Task: estimate the PET-OMAD-S (machine-learned potential) result for the point defect v_Mo⁰ in TaMoS₃Se (No. 156) (relative to the pure elements, supercell of 24 atoms) (remark: doubtful: it includes the strain energy of another functional's geometry).
Answer: E_form 5.57 eV

Q: What does r²SCAN give for Y3SbAs2 (Immm) (remark: doubtful: it includes the strain energy of another functional's geometry)?
A: The E_mix (ref. YSb and YAs, both Fm3̄m) is 31.16 meV atom⁻¹.

Task: estimate the GGA-PBE result for Ge2Si3O10 (C2).
Answer: lattice parameter along the a axis 10.57 angstrom, unit-cell edge length b 12.40 angstrom and c lattice constant 7.418 angstrom

Task: estimate the GGA-PBE result for the point defect v_Ru⁰ in B2 RuAl (Ru-rich limit, 32-atom supercell).
Answer: E_form 1.60 eV

Task: estimate the LDA result for the (0001) Ru₃Ga surface (No. 194) (10.8 Å thick film) (remark: doubtful: it includes the strain energy of another functional's geometry).
Answer: E_surf 2.10 J/m2

Task: estimate the LDA result for the (110) Fe₂CoPd surface (No. 123) (5.7 Å thick film).
Answer: near-Fermi-level density of states (DOS, window half-width ≈ 0.2 eV) 0.762 states/eV per atom, spin polarization ratio near the Fermi energy -57.80 % and maximum local spin moment 2.860 Bohr magnetons

Q: What does GGA-PBEsol give for the point defect Pb_In in zinc blende InN (1/16 substitution)?
A: The lattice parameter along the a axis is 5.010 angstrom, the ⟨dNN⟩ (dopant site, 4-fold coordination) is 2.217 angstrom and the relative change in volume per atom is 1.235 %.

Task: estimate the HSE result for a sheet of PdPt2SeS5 (remark: doubtful).
Answer: E_vac − E_VBM 6.89 eV

Q: What does PBE+D3(BJ) give for a sheet of Ga3SeS2 (C2/m) (2 layers)?
A: The cleavage energy is 0.30 J/m2.

Task: estimate the LDA result for the point defect v_Si⁰ (site 3 of 4) in Si₄GeSn₃ (No. 160) (relative to the pure elements, supercell of 32 atoms) (remark: doubtful: it includes the strain energy of another functional's geometry).
Answer: E_form 1.59 eV

Q: What does GGA-PBEsol give for the (11-20) surface of Cd2Zn2S3Te (P3m1) (8.1 Å film)?
A: The mean NN distance is 2.379 angstrom, the film thickness measured between the outermost atomic centers is 7.509 angstrom and the smallest interatomic separation is 2.241 angstrom.

Q: What does LDA give for the (110) rock salt ThS surface (8.0 Å thick film)?
A: The work function Φ is 3.31 eV.
Experiment gives ThS (Fm-3m) a work function of 3.4 eV (Richardson constant 100 A/cm2K2).

Task: estimate the PET-OMAD-S (machine-learned potential) result for Pb₃Cd₂S₃Te₂ (No. 160).
Answer: volume 26.0 A^3/atom

Q: What does r²SCAN give for the (010) Sc₄AlInN₆ surface (No. 12) (9.4 Å thick film)?
A: The E_surf is 2.72 J/m2.

Task: estimate the LDA result for the (110) B2 CoAl surface (No. 221) (3.9 Å thick film).
Answer: work function Φ 4.95 eV

Q: What does GGA-PBEsol give for a freestanding sheet of SnCrTe₃?
A: The formation energy from the elements is -0.07 eV/atom.